Simulation summary

crystal, space group, system, method, remark, result
Zn4CdS4Se, "R3m, No. 160", "[1-100], [0001] shear strain component = +6.75%", GGA-PBE, -, mean nearest-neighbor separation 2.396 angstrom; shortest bond length from Zn to its first coordination sphere 2.359 angstrom; longest Zn–X distance (X = first-shell neighbor) 2.479 angstrom
FeSe, "Cmme, No. 67", "uniaxially strained by +3% along [010], zero transverse strain", rev-vdW-DF2, -, mean nearest-neighbor separation 2.338 angstrom; shortest bond length from Fe to its first coordination sphere 2.338 angstrom; longest Fe–X distance (X = first-shell neighbor) 2.667 angstrom
spinel In2ZnO4, -, "under biaxial strain of +1% in the (001) plane, other dimensions fixed", GGA-PBE, -, mean nearest-neighbor separation 2.116 angstrom; shortest bond length from O to its first coordination sphere 2.076 angstrom; longest O–X distance (X = first-shell neighbor) 2.224 angstrom
Sn2Fe5HfGe2, "Cm, No. 8", "under biaxial strain of +3% in the (100) plane, other dimensions fixed", GGA-PBE, -, mean nearest-neighbor separation 2.588 angstrom; shortest bond length from Ge to its first coordination sphere 2.573 angstrom; longest Ge–X distance (X = first-shell neighbor) 3.139 angstrom
cubic double perovskite Pb2ScSbO6, -, "under biaxial strain of +4.5% in the (001) plane, other dimensions fixed", GGA-PBEsol, -, mean nearest-neighbor separation 2.206 angstrom; shortest bond length from Sb to its first coordination sphere 1.990 angstrom; longest Sb–X distance (X = first-shell neighbor) 2.046 angstrom
NbCrN2, "P4/mmm, No. 123", "uniaxially strained by +1.6% along [001], zero transverse strain", GGA-PBEsol, -, mean nearest-neighbor separation 2.140 angstrom; shortest bond length from N to its first coordination sphere 2.140 angstrom; longest N–X distance (X = first-shell neighbor) 2.143 angstrom
ordered Sn0.2Si0.8C, "P3m1, No. 156", "under biaxial strain of +1.5% in the (0001) plane, other dimensions fixed", GGA-PBEsol, -, mean nearest-neighbor separation 1.914 angstrom; shortest bond length from Sn to its first coordination sphere 2.066 angstrom; longest Sn–X distance (X = first-shell neighbor) 2.199 angstrom
SiGe, C2/m, "+1.5% biaxial strain in the (100) plane, other dimensions held", GGA-PBE, -, mean nearest-neighbor separation 2.420 angstrom; shortest bond length from Si to its first coordination sphere 2.384 angstrom; longest Si–X distance (X = first-shell neighbor) 2.462 angstrom
GeSb2SeTe3, -, "two-dimensional crystal, -0.5% in-plane biaxial strain", GGA-PBEsol, -, mean nearest-neighbor separation 2.880 angstrom; vertical height h between the lowest and highest atoms 10.88 angstrom; shortest bond length from Sb to its first coordination sphere 2.759 angstrom; longest Sb–X distance (X = first-shell neighbor) 3.117 angstrom
SnHfSr2O6, "I4/m, No. 87", lattice fixed to that of Sr2RuSnO6, GGA-PBE, -, mean nearest-neighbor separation 2.157 angstrom; mean distance d_avg of the 6 nearest atoms from the Hf site 2.052 angstrom
Zn3Mn2VTi2, "Amm2, No. 38", "under biaxial strain of +3% in the (001) plane, other dimensions fixed", GGA-PBEsol, doubtful, mean nearest-neighbor separation 2.580 angstrom; shortest bond length from Ti to its first coordination sphere 2.707 angstrom; longest Ti–X distance (X = first-shell neighbor) 3.245 angstrom
MnFeIn4O8, F-43m, "+2% biaxial strain in the (001) plane, other dimensions held", GGA-PBEsol, not the ground state, mean nearest-neighbor separation 2.110 angstrom; shortest bond length from Fe to its first coordination sphere 2.057 angstrom; longest Fe–X distance (X = first-shell neighbor) 2.057 angstrom
Ag3PO3, "R3c, No. 161", lattice fixed to that of Ag3AsO3, GGA-PBEsol, -, mean nearest-neighbor separation 1.928 angstrom; mean distance d_avg of the 3 nearest atoms from the P site 1.574 angstrom
Ti2ZrPb3O9, "Pmm2, No. 25", "under biaxial strain of +2% in the (100) plane, other dimensions fixed", r²SCAN, -, mean nearest-neighbor separation 2.029 angstrom; shortest bond length from Pb to its first coordination sphere 2.483 angstrom; longest Pb–X distance (X = first-shell neighbor) 2.951 angstrom
VTi3O8, "C222, No. 21", "uniaxially strained by -3% along [100], zero transverse strain", GGA-PBEsol, -, mean nearest-neighbor separation 1.892 angstrom; shortest bond length from V to its first coordination sphere 1.875 angstrom; longest V–X distance (X = first-shell neighbor) 1.943 angstrom
Ga6ZnSiN8, "P-42m, No. 111", "[110], [001] shear strain component = +1.2%", GGA-PBEsol, -, mean nearest-neighbor separation 1.868 angstrom; shortest bond length from Si to its first coordination sphere 1.771 angstrom; longest Si–X distance (X = first-shell neighbor) 1.776 angstrom
3C-SiC, "F-43m, No. 216", "uniaxially strained by +2% along [001], zero transverse strain", r²SCAN, -, mean nearest-neighbor separation 1.899 angstrom; shortest bond length from Si to its first coordination sphere 1.899 angstrom; longest Si–X distance (X = first-shell neighbor) 1.899 angstrom
ordered Ga0.5Al0.5Sb, "Cm, No. 8", "uniaxially strained by +3% along [010], zero transverse strain", r²SCAN, -, mean nearest-neighbor separation 2.678 angstrom; shortest bond length from Ga to its first coordination sphere 2.672 angstrom; longest Ga–X distance (X = first-shell neighbor) 2.706 angstrom
Pt2Si, "Pnma, No. 62", lattice fixed to that of Ni2Si, GGA-PBEsol, -, mean nearest-neighbor separation 2.271 angstrom; mean distance d_avg of the 13 nearest atoms from the Pt site 2.528 angstrom
CsRbCl8, Pc, "+1.5% biaxial strain in the (100) plane, other dimensions held", GGA-PBE, -, mean nearest-neighbor separation 2.492 angstrom; longest Cs–X distance (X = first-shell neighbor) 4.442 angstrom
AlGaNP, Pm, +0.75% shear strain between [001] and [100], GGA-PBE, -, mean nearest-neighbor separation 2.060 angstrom; shortest bond length from Ga to its first coordination sphere 1.991 angstrom; longest Ga–X distance (X = first-shell neighbor) 2.365 angstrom
SrNa2GeS4, "I-42m, No. 121", "uniaxially strained by +3% along [001], zero transverse strain", r²SCAN, -, mean nearest-neighbor separation 2.463 angstrom; shortest bond length from Ge to its first coordination sphere 2.226 angstrom; longest Ge–X distance (X = first-shell neighbor) 2.226 angstrom
HgCd4S3Se2, Cm, on the lattice of HgZn4S3Se2, GGA-PBEsol, -, mean nearest-neighbor separation 2.448 angstrom; mean distance d_avg of the 4 nearest atoms from the Cd site 2.537 angstrom
ordered GeS0.125Se0.875, "Cm, No. 8", "uniaxially strained by -2.25% along [010], zero transverse strain", rev-vdW-DF2, -, mean nearest-neighbor separation 2.550 angstrom; shortest bond length from Se to its first coordination sphere 2.579 angstrom; longest Se–X distance (X = first-shell neighbor) 2.600 angstrom
ordered W0.6Mo0.4, "C2/m, No. 12", "[001], [010] shear strain component = +1.5%", GGA-PBEsol, -, mean nearest-neighbor separation 2.705 angstrom; shortest bond length from Mo to its first coordination sphere 2.703 angstrom; longest Mo–X distance (X = first-shell neighbor) 2.742 angstrom
ordered W0.75Mo0.25O3, "Pmm2, No. 25", "under biaxial strain of +2.25% in the (001) plane, other dimensions fixed", GGA-PBE, -, mean nearest-neighbor separation 1.852 angstrom; shortest bond length from W to its first coordination sphere 1.770 angstrom; longest W–X distance (X = first-shell neighbor) 1.949 angstrom
WBaO4, "I41/a, No. 88", lattice fixed to that of SrWO4, r²SCAN, -, mean nearest-neighbor separation 1.921 angstrom; mean distance d_avg of the 8 nearest atoms from the Ba site 2.618 angstrom
Al2SnGeO6, "R3, No. 146", "under biaxial strain of +2.4% in the (0001) plane, other dimensions fixed", GGA-PBEsol, -, mean nearest-neighbor separation 1.962 angstrom; shortest bond length from Sn to its first coordination sphere 2.338 angstrom; longest Sn–X distance (X = first-shell neighbor) 2.338 angstrom
ordered AlSe0.625S0.375, "Pm, No. 6", "under biaxial strain of +2.4% in the (001) plane, other dimensions fixed", PBE+D3(BJ), -, mean nearest-neighbor separation 2.400 angstrom; shortest bond length from Al to its first coordination sphere 2.347 angstrom; longest Al–X distance (X = first-shell neighbor) 2.570 angstrom
Ge2NCl, -, "two-dimensional crystal, +2% in-plane biaxial strain", GGA-PBE, -, mean nearest-neighbor separation 2.130 angstrom; vertical height h between the lowest and highest atoms 6.215 angstrom; shortest bond length from Cl to its first coordination sphere 2.502 angstrom; longest Cl–X distance (X = first-shell neighbor) 2.502 angstrom
ReMoS2Se2, -, "two-dimensional crystal, +1.5% in-plane biaxial strain", GGA-PBE, -, mean nearest-neighbor separation 2.441 angstrom; vertical height h between the lowest and highest atoms 3.355 angstrom; shortest bond length from Re to its first coordination sphere 2.376 angstrom; longest Re–X distance (X = first-shell neighbor) 2.551 angstrom
TaNbSi, "Ima2, No. 46", lattice fixed to that of HfTaSi, r²SCAN, -, mean nearest-neighbor separation 2.647 angstrom; mean distance d_avg of the 15 nearest atoms from the Nb site 3.084 angstrom